Crystal; Space group; Case; Functional; Remark; Result
hydrogen interstitial close to the amorphous HfO2/amorphous InGaZn4O7 interface; -; 1.1 Å into a-HfO2 from interface 1, q = +1: 1 O neighbors, q = -1: 1 Hf + 1 Zn neighbors, E_F = E_VBM(a-InGaZn4O7), H2 molecule reference; hybrid DFT (HSE06); "one site in one model; its depth differs with its charge; not checked against measurements"; defect formation energy in charge state -1 3.57 eV
GaMe3 adsorbed on amorphous HfO2 with 6.7 OH per nm²; -; not dissociated, surface concentration 0.84E14 cm-2; HSE06-D3//r2SCAN+rVV10; "not checked against measurements; one small patch, and a learned potential made the glass"; adsorption energy (negative if bound) -1.23 eV
non-crystalline InGaZnO4 formed by cooling at 270 kelvin per picosecond; -; "Ga atom (bonded to 4 O; 2.75 Å from the defect) at interstitial H (charge -1; as H on metal; nearest metals Zn at 1.7 Å, In at 1.9 Å, Zn at 2.6 Å, Ga at 2.8 Å and Ga at 3.0 Å)"; DFT (r2SCAN); "such values missed their lab check; a learned potential made the glass; usually not the lowest form at this charge"; "⁷¹Ga quadrupolar coupling constant C_Q 13.7 MHz; η_Q 0.79"
Zr5InPb3; No. 193; r2SCAN lattice parameters and atomic positions; PBEsol + Boltzmann transport with a constant mean free path; "the same calculation in r2SCAN missed its lab check; so anisotropic that a polycrystal's value can lie far from the mean"; "ordinary Hall coefficient R_0 at 295 K in a weak field parallel to a (negative for electron-like carriers) -2.41 ×10⁻¹⁰ m³/C; ordinary part of the weak-field Hall coefficient at 295 K for H//c (R_H < 0 if electron-like) -0.209 ×10⁻¹⁰ m³/C; ordinary ⟨R_H⟩ (295 K, B → 0, orientation average) -1.68 ×10⁻¹⁰ m³/C"
complex formation in aqueous solution according to [Ag(H2O)4]⁺ + C3H4N2 ⇄ [Ag(C3H4N2)(H2O)2]⁺ + 2 H2O; -; ligand, in any protonation state: imidazole; PBE0-D3(BJ)/SMD//B3LYP-D4 with 12 explicit outer waters; "the same calculation in ωB97M-V/SMD missed its lab check; the method's mean absolute error on like measurements is 2.2 log units"; log10 of the stability constant at 25 °C 3.4
first intermediate on the reaction path for Si–Ge cleavage by HF2⁻(aq) in SiGe modeled as the SiH2F-GeH3 cluster; -; "3 further explicit waters, etchant at 1 mol/L, associative path; at this point: adduct"; ωB97M-V/SMD//B3LYP-D4; -; "Wiberg index of the scissile Si–Ge bond to the leaving group 0.94; IAO atomic charge at the Si centre 1.00 e; intrinsic atomic orbital (IAO) charge of the departing germanium 0.14 e"
a-Al2O3/a-In3GaZn2O8 stack; -; "In atom (bonded to 5 O at 2.05 to 2.20 Å; 3.5 Å from the defect's centre; 6.6 Å into the amorphous In3GaZn2O8 from the interface) at an O vacancy with added 2 H (charge +4; 5.7 Å into the amorphous In3GaZn2O8 from the interface) in a stack"; HSE06 ΔSCF; "atoms' shifts narrowly missed their lab check; one small model of the interface; includes a wider rearrangement of the stack; the passivant doesn't stay bonded at the defect; the defect has rebonded away from its first site"; In 3d binding energy shift relative to the average inside the defect-free amorphous In3GaZn2O8 1.30 eV
Al-for-Si substitution at the (113) twin boundary of C54-TiSi2; -; coverage of 1.4 solute atoms per nm², with c the longest axis and a the shortest; r2SCAN + Landauer transport; "this method missed its lab check on pure metals' clean boundaries; may not be converged"; "solute contribution to the specific grain boundary resistance 0.050 fΩ m²; Sharvin-corrected specific resistance 1.72 fΩ m²; mean probability of electron backscattering at the interface 50.8 %; Landauer–Büttiker conductance per unit area 0.2956 ×10¹⁵ S/m²"
Ta2N; No. 162; Al solute, chemical potentials bounded by the elemental phases or spontaneous vacancy formation, competing compounds not considered; DFT (r2SCAN); this method missed its lab check; "Q (V_Ta mechanism, equilibrium, Ta-rich, from the most stable site) 5.96 eV; equilibrium activation energy Q for diffusion via Ta vacancies in the N-rich limit, measured from its lowest-energy site 4.42 eV"
tetragonal BaTiO3; No. 99; Hf replacing Ti (Hf_{Ti}); DD-RSH-CAM; "the perfect host is probably unstable at 0 K; this charge state isn't settled"; "Hf–O nearest-neighbour bond length for charge +1 2.01 Å; Hf off-site displacement, q = +1 0.09 Å; Hf–O nearest-neighbour bond length for charge 0 2.01 Å; Hf off-site displacement, q = 0 0.08 Å"
ligand exchange in water (C2H6O2 + [Fe(H2O)6]³⁺ ⇌ [Fe(C2H6O2)(H2O)4]³⁺ + 2 H2O); -; ligand, in any protonation state: ethylene glycol; LC-ωPBE-D3(BJ)/SMD//B3LYP-D4 with no outer waters; "the same calculation in ωB97M-V/SMD missed its lab check; the method's mean absolute error on like measurements is 8.8 log units"; log10 of the stability constant at 25 °C 1.4
In-Ga-Zn oxide (amorphous, 2:1:1 metal atomic ratio); -; In atom (bonded to 6 O at 2.13 to 2.21 Å), non-defective cell, melt-quench realization 5; HSE06 on r2SCAN geometries; "such values missed their lab check, which had only other elements; a learned potential made the glass"; ¹¹⁵In NMR quadrupolar coupling parameter C_Q -90 MHz
diamond cubic Si; No. 227; vacancy–In complex (Va_{Si}–In_{Si}), charge -2, spin 1/2, about C2h symmetry, nucleus: Si with 4 Si at 2.35 to 2.36 Å, 3.92 Å from the atom with the most spin, mean of 4 alike; hybrid DFT (HSE06); "rough, as it's sensitive to the k-mesh; the isotropic part lacks core polarization"; "²⁹Si A-tensor principal component of least magnitude -6.26 MHz; intermediate-magnitude principal value of the ²⁹Si hyperfine tensor -6.49 MHz; largest-magnitude principal value of the ²⁹Si hyperfine tensor -12.6 MHz"
reaction Ru(MeCp)2* + O* → Ru(cyclo[C(CH2)CHCHCHCH])(MeCp)* + OH* on Ru(0001); -; -; rev-vdW-DF2; this method puts whole depositions too far uphill; surface reaction energy ΔE, each adsorbate in its own cell -1.23 eV
GaMe3 adsorbed on Si0.5Ge0.5(100)-(2×1), with one H on each dimer atom; -; coverage 0.82 per nm², intact; RPBE-D3//r2SCAN+rVV10; "not checked against measurements; one random arrangement of the alloy; at best metastable, as a reacted form is lower in r2SCAN+rVV10"; adsorption energy (negative if bound) -0.42 eV
the reaction CH2OH* → CH2* + OH* on Ir(111); -; -; rev-vdW-DF2; further bonds break past the saddle; "d(C–O) at the transition state for the bond being cleaved 2.77 Å; ν‡ (magnitude of the imaginary frequency, fixed slab) 110 cm-1; q_ads(TS), net Bader charge -0.39 e; ZPE difference between transition state and initial state -0.15 eV"
W; No. 229; H atoms randomly occupying interstitial sites, mean over directions with stationary atoms, 6.0 defects for every 100 sites of the host lattice; PBEsol + Kubo-Greenwood; "not checked against measurements; the extrapolation to zero broadening is over 20% unsure"; "residual resistivity ρ_0 4.3 μΩ cm; residual electrical resistivity normalized by defect concentration 0.72 μΩ cm per % of sites"
the gas-phase reaction ZnF2 → ZnF + F; -; -; RPBE//PBE0-D3(BJ); -; reaction enthalpy at 298 K 478.0 kJ mol⁻¹
hexagonal ZnO (P63mc) with Br substituting for 6.25% of the O atoms (2.6×10²¹ cm⁻³); -; periodically doped with neutral impurities, r2SCAN cell parameters from before doping, excluding SOC; DFT (r2SCAN); not checked against measurements; "rigid-band Fermi level above the CBM of the pristine host at the same electron density 1.769 eV; Fermi-level density of states N(E_F) for the same number of electrons in rigid host bands 3.3e+21 per eV per cm³"
Bi at an Pd site in a-Pd78Cu6Si16; -; avg. over sites; RPBE on r2SCAN geometries; "the same calculation in r2SCAN missed its lab check; a learned potential made the glass; only 1 site gave a value; sites were chosen for an easy hop of the host's atom"; ΔE_a vs Pd self-diffusion, vacancy hop (barrier difference − binding) -0.12 eV
diamond-cubic Ge; No. 227; O in an interstitial position (O_{i}), at the measured lattice, charge 0, C1 but nearly C2 symmetry, local vibrational mode: the 2nd highest of 2; DFT (r2SCAN); -; "mode kinetic energy fraction on the defect O 0.54; kinetic energy fraction of the mode localized on the larger contributor of the 2 Ge neighbors at 1.77 Å from the defect O 0.23; squared amplitude of the normalised mass-weighted eigenvector on a Ge atom 1.77 Å from the defect O, smaller of 2 such values 0.23; angle of the mode eigenvector to a ⟨110⟩ axis at the defect's oxygen atom 3 deg"
ferroelectric Pca2_1 Hf0.5Zr0.5O2(001) film sandwiched between W(110) electrodes under short-circuit conditions; -; 8 cation planes thick, ordered alloy, bcc W strained to fit the film, abrupt single-domain model, polarization counted from cubic fluorite, with 1/2 O removed and 1/2 F added for each outermost cation at its top interface, polarized away from the top interface, at the interface that the polarization points toward; r2SCAN+rVV10; not checked against measurements; "number of contacts from film Hf to electrode W, normalized by interface area 15.1 per nm²; closest Hf(film)···W(electrode) contact 2.83 Å; average length of interfacial contacts between Hf atoms of the film and W atoms of the electrode 3.29 Å"
SiCl2 adsorbed on Cu(111); -; -; rev-vdW-DF2; this method missed its lab check; "adsorption energy E_ads (negative = bound) -1.87 eV; formation energy E_f with respect to gaseous HCl, SiH4 and H2 -2.07 eV"
interstitial oxygen in amorphous indium zinc oxide (In:Zn = 1:2); -; mean of the values at the individual sites; HSE06 (relaxed in HSE06); "a learned potential made the glass; not checked against measurements, and a related check on crystals missed; the RPA puts such levels lower in energy"; E_CBM - E(0/2-) 0.68 eV
Al(NMe2)3 adsorbed on a free monolayer of MoS2; -; not dissociated, surface concentration 0.72E14 cm-2; r2SCAN+rVV10; -; "sum of the net atomic Bader charges over the adsorbate 0.06 e; adsorption-induced change in vacuum level, ΔE_vac -0.24 eV"
clean Mo(110); -; "surface Mo atom (bonded to 10 Mo, and to 2 C of the adsorbate; 0.1 Å above the adsorbate-free surface's top heavy atom) beside intact adsorbed PhSH, 0.89 nm⁻² coverage"; r2SCAN+rVV10; at best metastable, as a reacted form is lower; "shortest Mo–Mo bond length 2.72 Å; maximum bond distance r_max(Mo–Mo) 3.18 Å; shortest Mo–C bond length to the adsorbate 2.29 Å; distance from Mo to its farthest bonded C neighbour in the adsorbate 2.60 Å"
organosilicate glass (SiCOH) with CH2 as a quarter of its bridges (modelled as Si32C16O48H32); -; reaction Si-O + H2O → Si-OH + H-O of one molecule with one Si-O bond, at one 1.63 Å bond picked for a low transition state, with the attacked Si bonded to 4 O, and the leaving O to 2 Si at an angle of 134° to the bond; r2SCAN+rVV10; the glass is a bond-switching model; "zero-point correction ΔE_ZPE for the intact molecule adjacent to the bond before reaction (vs. isolated molecule and pristine glass) 0.06 eV; change in zero-point energy from the isolated gas molecule and empty glass to the transition state -0.01 eV; ΔZPE of reaction (vs. free molecule + bare glass) 0.10 eV"
the gas-phase reaction InMe2(NHiPr) → InMe2(NH2) + propene; -; -; ωB97M(2)//PBE0-D3(BJ); not checked against measurements; ΔH‡ (298 K), one step 274.7 kJ mol⁻¹
gaseous Co(C8H5F3NO)3 (C8H5F3NO has SMILES [O-]C(=Cc1ccccn1)C(F)(F)F); -; from the crystal with space group P21/c, 4 formula units per primitive cell; r2SCAN on an unrelaxed geometry taken from a crystal; -; "energy of the S = 1 state relative to the S = 0 state 109 kJ/mol; energy of the S = 2 state relative to the S = 0 state 167 kJ/mol"
Re_Mo + H adatom pair in a suspended 2H-MoSe2 monolayer; -; -; hybrid DFT (HSE06); "the same atoms are lower as another defect; a hybrid suits the metal reservoir poorly; a lower bound, as the guest's own compounds aren't counted; not checked against measurements"; "neutral defect formation energy under Mo-rich conditions, with Re referenced to hcp Re and H to H2 gas 2.81 eV; neutral defect formation energy under Se-rich conditions, with Re referenced to hcp Re and H to H2 gas 0.50 eV"
pristine RuAl (110) facet; -; "surface Ru atom (bonded to 6 Al and 4 Ru, and to O of the adsorbate; level with the adsorbate-free surface's top heavy atom; one of 4 alike) beside reacted O2 (split into 2 × O (on Al and Ru)), 1.00 nm⁻² coverage"; r2SCAN ΔSCF on r2SCAN+rVV10 geometries; "its lab check passed, but had no case like this; other products may be lower"; "XPS chemical shift of Ru 3d5/2 from the substrate component -0.08 eV; Ru 3d5/2 initial-state shift vs. the substrate line 0.05 eV; final-state contribution to the Ru 3d5/2 core-level shift relative to the substrate peak -0.13 eV"
the gas-phase dissociative electron attachment e⁻ + SiHFCl2 → SiHFCl + Cl⁻; -; -; B2GP-PLYP-D3(BJ)//ωB97X-D3(BJ); not checked against measurements; minimum energy thermochemically required for the reaction at 0 K 1.29 eV